Computed values

* amorphous HfO₂ surface at a coverage of 6.7 OH per nm², Hf atom (in C6H18HfN3; bonded to 3 N, and to 2 O of the surface) of the adsorbed product of the step O-H* + Hf(NMe2)4 → O-Hf(NMe2)3* + HNMe2, 0.84 nm⁻² coverage: HSE06 ΔSCF on r²SCAN+rVV10 geometries (remark: its lab check passed, but had no case like this; one small patch, and a learned potential made the glass; the product may have lower forms; less sure for a transition metal in a compound) Hf 4f7/2 binding energy shift relative to the substrate peak -0.52 eV
* hydroxylated α-cristobalite SiO₂(101) (single silanols, 4.9 OH/nm²), Hf atom (in Cl3GeH2HfO3; bonded to O and 3 Cl, and to O of the surface) of the adsorbed product of the step Ge-O-H* + HfCl4 → Ge-O-HfCl3* + HCl (earlier: GeCl4 binds at O-H and loses Cl as HCl, then H2O replaces the grafted group's Cl with OH, releasing HCl (three times)), 0.61 nm⁻² coverage: HSE06 ΔSCF on r²SCAN+rVV10 geometries (remark: not checked against measurements; the product may have lower forms; less sure for a transition metal in a compound) Hf 4f7/2 binding energy shift relative to Hf bonded to 4 Cl in gas-phase HfCl₄ -1.14 eV